Computed values

Within DFT (r2SCAN), monoclinic ordered In0.6Al0.4As0.6P0.4 (Cm) is found to have an average distance from As to the nearest atom of 2.460 Å. orthorhombic Al3BSb3As (Amm2) was studied in DFT (r2SCAN), where its average distance from As to the nearest atom equals 2.433 Å. monoclinic Ba4Hg2BiAsSb2 (Pm) was studied in DFT (r2SCAN), where its average distance from As to the nearest atom equals 2.673 Å and its average distance from Bi to the nearest atom equals 3.050 Å. monoclinic In4BAs2PSb2 (Cm) was studied in DFT (r2SCAN), where its average distance from As to the nearest atom equals 2.352 Å and its average distance from P to the nearest atom equals 2.551 Å. Within DFT (r2SCAN), monoclinic AlInGaBSbAs3 (Pm) is found to have an average distance from As to the nearest atom of 2.233 Å and an average distance from Sb to the nearest atom of 2.357 Å.